Relaxed structures from a DFT study of a Si dangling bond (backed by three Si) near the interface of Al2O3 on Si(001)

They can include metastable forms and reference structures, such as a clean host or a free molecule. Learned potentials proposed many of the starting structures, and made any amorphous part.

A reaction's end (Al54H6O93Si104), relaxed in HSE06:
257
Lattice="10.8885 0 0 0 10.8885 0 0.0498 0.3116 31.9149" pbc="T T T"
O 1.43 4.241 0.091
O 4.001 7.074 0.139
Si 0.22 5.296 0.546
Si 5.091 5.916 0.536
Si 6.015 10.436 0.503
Si 8.37 2.587 0.558
Si 10.698 0.467 0.696
Si 2.55 3.195 0.729
Si 3.023 8.247 0.735
Si 7.771 8.795 0.703
Si 1.366 6.964 1.831
Si 6.799 6.983 1.842
Si 6.869 1.346 1.854
Si 9.551 4.174 1.896
Si 9.508 9.737 1.942
Si 1.426 1.562 1.991
Si 4.105 4.345 2.002
Si 4.31 9.682 1.998
Si 2.846 0.16 3.245
Si 5.517 2.846 3.166
Si 8.195 5.604 3.176
Si 0.038 8.329 3.203
Si 10.888 2.871 3.344
Si 2.705 5.669 3.326
Si 8.205 0.167 3.38
Si 5.541 8.279 3.377
Si 4.157 1.546 4.61
Si 6.855 4.228 4.558
Si 9.553 6.969 4.576
Si 1.426 9.685 4.571
Si 9.564 1.524 4.712
Si 1.381 4.259 4.658
Si 4.106 6.972 4.682
Si 6.878 9.654 4.716
Si 0.075 0.139 5.976
Si 5.49 0.169 6
Si 2.771 2.885 5.975
Si 8.192 2.911 6
Si 0.02 5.627 5.984
Si 5.491 5.573 5.957
Si 2.754 8.349 5.996
Si 8.244 8.296 6.024
Si 1.417 1.511 7.342
Si 4.134 4.237 7.331
Si 6.847 6.933 7.343
Si 1.401 6.978 7.349
Si 9.611 9.679 7.348
Si 6.851 1.531 7.363
Si 9.562 4.262 7.355
Si 4.117 9.696 7.356
Si 2.759 0.153 8.717
Si 8.241 0.158 8.694
Si 0.038 2.874 8.692
Si 5.479 2.895 8.704
Si 2.781 5.603 8.685
Si 8.21 5.604 8.723
Si 0.06 8.338 8.717
Si 5.488 8.317 8.692
Si 4.125 1.522 10.042
Si 1.41 4.241 10.033
Si 6.875 9.677 10.04
Si 9.577 1.516 10.09
Si 6.852 4.239 10.071
Si 4.14 6.95 10.069
Si 9.572 6.994 10.056
Si 1.401 9.687 10.098
Si 5.53 0.187 11.363
Si 2.749 2.858 11.389
Si 8.182 2.866 11.439
Si 0.052 5.623 11.368
Si 5.54 5.622 11.442
Si 2.767 8.303 11.422
Si 8.217 8.331 11.44
Si 0.035 0.15 11.476
Si 4.167 4.187 12.693
Si 9.547 4.3 12.704
Si 4.192 9.695 12.67
Si 1.409 1.528 12.812
Si 6.836 1.493 12.835
Si 1.388 6.941 12.781
Si 6.91 6.973 12.853
Si 9.527 9.691 12.851
Si 2.827 5.527 14.007
Si 10.845 2.949 14.055
Si 5.534 8.428 14.099
Si 2.865 11.001 14.057
Si 5.456 2.872 14.162
Si 8.283 5.579 14.222
Si 10.883 8.282 14.162
Si 8.156 0.156 14.27
Si 4.159 6.975 15.259
Si 1.443 4.199 15.357
Si 1.449 9.677 15.356
Si 9.503 1.664 15.516
Si 6.84 4.202 15.528
Si 4.107 1.484 15.553
Si 9.604 6.949 15.68
Si 6.774 9.691 15.708
Si 0.474 0.613 16.392
Si 2.16 2.292 16.558
Si 5.704 5.91 16.64
Si 2.678 8.139 16.61
Si 0.522 5.811 16.754
Si 7.959 2.732 17.038
Si 7.981 8.111 17.019
Si 5.603 0.44 17.082
O 1.572 7.024 17.14
O 6.858 6.921 17.274
O 6.974 1.387 17.499
H 0.166 0.323 17.822
H 4.927 5.358 17.766
O 3.59 8.712 17.797
O 2.176 2.36 18.22
O 0.442 5.048 18.203
O 8.523 8.762 18.386
O 8.286 3.347 18.468
O 5.203 0.383 18.716
Al 1.062 3.627 19.245
Al 1.609 0.854 19.278
O 1.483 10.034 19.286
Al 7.028 0.89 19.4
Al 3.727 8.263 19.454
O 8.784 0.607 19.601
O 2.497 4.667 19.606
O 5.425 7.604 19.62
O 0.345 2.051 19.683
O 5.407 4.698 19.828
Al 1.157 6.044 19.753
O 7.916 5.608 19.862
Al 8.645 9.633 19.927
O 2.241 7.474 19.997
Al 7.636 3.771 20.141
Al 6.255 6.146 20.054
O 10.688 7.201 20.096
O 6.582 2.295 20.308
O 6.909 10.165 20.303
Al 4.446 0.215 20.399
Al 0.851 8.779 20.354
O 2.901 1.056 20.491
Al 9.833 1.596 20.626
Al 3.902 4.422 20.584
O 0.272 4.672 20.569
Al 9.118 6.627 20.702
O 4.287 9.41 20.68
O 10.163 9.619 20.809
Al 6.023 8.723 20.959
O 8.072 8.102 21.079
O 9.069 3.125 21.156
O 4.137 3.027 21.632
O 6.116 6.595 21.8
O 5.233 0.728 21.911
O 10.612 0.921 22.04
O 3.412 5.488 22.014
Al 2.816 1.896 22.051
Al 5.856 2.493 22.059
O 6.933 4.046 22.052
Al 10.437 4.433 22.14
O 1.371 9.195 22.113
O 9.087 5.686 22.229
O 1.535 3.106 22.377
Al 10.64 10.026 22.517
O 6.214 9.133 22.726
Al 4.66 6.458 22.759
O 7.367 1.663 22.903
Al 8.203 8.435 22.884
Al 6.667 10.925 22.902
Al 8.329 3.112 22.961
Al 2.175 4.635 22.978
O 0.722 5.596 23.05
Al 7.224 5.566 23.097
O 9.992 8.294 23.181
O 8.347 10.207 23.249
O 2.173 0.878 23.318
O 3.982 7.958 23.252
O 10.075 3.161 23.43
Al 2.423 8.755 23.407
Al 0.434 1.801 23.498
Al 10.903 6.98 23.941
O 5.294 2.723 23.967
O 5.488 5.559 23.994
O 7.653 7.141 23.955
O 10.748 10.809 24.241
O 7.964 4.341 24.3
Al 4.977 9.171 24.266
O 2.987 4.136 24.441
O 5.727 10.818 24.486
O 1.464 7.827 24.572
Al 4.752 4.193 24.706
O 3.196 9.745 24.714
Al 9.134 10.467 24.833
Al 2.143 0.431 25.075
Al 5.081 1.413 25.084
O 1.05 2.047 25.282
O 10.27 6.135 25.353
Al 8.88 5.052 25.586
Al 7.395 7.671 25.644
O 5.704 8.284 25.634
O 3.45 1.558 25.677
O 8.556 9.031 25.691
Al 2.336 3.133 25.847
O 8.542 0.581 26.185
Al 1.997 8.43 26.194
O 7.733 6.089 26.435
O 1.442 10.214 26.44
O 4.503 4.325 26.482
O 5.876 1.993 26.566
O 1.86 4.878 26.607
O 9.872 4.211 26.808
O 3.467 7.428 26.753
Al 0.283 5.736 26.916
Al 3.421 5.694 27.066
Al 7.356 1.354 27.185
O 0.796 7.511 27.179
Al 8.227 9.744 27.347
Al 5.189 8.103 27.406
O 7.243 8.272 27.648
Al 4.737 2.849 27.683
O 2.761 2.862 27.716
Al 0.415 10.851 27.752
O 9.935 9.718 27.941
Al 9.674 2.973 27.997
O 7.966 2.634 28.178
O 5.643 6.516 28.233
Al 7.615 6.577 28.158
O 7.057 10.87 28.221
O 10.62 1.515 28.335
O 4.701 9.409 28.391
O 9.427 6.892 28.544
Al 10.637 8.131 28.475
O 0.504 5.229 28.68
O 4.437 1.341 28.786
Al 1.906 4.194 28.79
O 3.328 5.261 28.835
O 1.799 10.946 28.944
Al 2.709 1.542 28.952
O 5.615 3.762 28.957
Al 5.464 10.744 29.133
O 7.959 5.219 29.287
Al 5.007 5.381 29.412
Al 7.298 3.627 29.535
Al 9.813 5.41 29.623
O 9.9 3.509 29.681
O 1.65 2.715 29.86
O 0.552 8.61 29.869
Al 10.867 2.085 30.175
H 5.873 8.218 30.237
Al 1.396 9.951 30.388
H 6.553 8.095 30.515
O 5.721 10.93 30.851
O 5.485 5.536 31.042
O 0.407 0.453 31.051
O 7.545 3.172 31.164
O 10.292 6.002 31.177
H 8.356 8.749 31.274
O 2.602 9.599 31.516
H 3.387 2.87 31.554
O 9.793 2.004 31.898
